[r²SCAN] monoclinic LaYTa2O8 (space group C2, no. 5) (remark: doubtful): CBM effective mass = 1.36 mₑ
[rev-vdW-DF2] trigonal Ac2SiI2 (space group P-3m1, no. 164), (0001)-plane biaxial strain: +2%, cell clamped out of plane: CBM effective mass = 0.33 mₑ
[GGA-PBEsol] β-Y2NCl3, uniaxial strain ∥ [010]: +2.4%, transverse dimensions constant: CBM effective mass = 1.41 mₑ
[HSE06+D3(BJ)] triclinic C8H20Cu2I2N4S4 (space group P-1, no. 2), at 2 gigapascals (remark: doubtful): CBM effective mass = 3.77 mₑ
[rev-vdW-DF2] orthorhombic sodium sulfhydrate (NaHS) (space group Cmme, no. 67) (remark: doubtful: it relaxed to a cell whose proportions differ from the given one's by over 8%): CBM effective mass = 0.40 mₑ
[r2SCAN+D3(BJ)] monoclinic C6Cl2N2S4 (space group P2_1/c, no. 14), at 6 gigapascals: CBM effective mass = 0.86 mₑ
[HSE] aluminium nitride (AlN), under +3% shear between [1-100] and [11-20]: CBM effective mass = 0.30 mₑ
[r2SCAN+D4] triclinic C4H8N10O8 (space group P-1, no. 2), at 2 gigapascals (remark: doubtful): CBM effective mass = 4.22 mₑ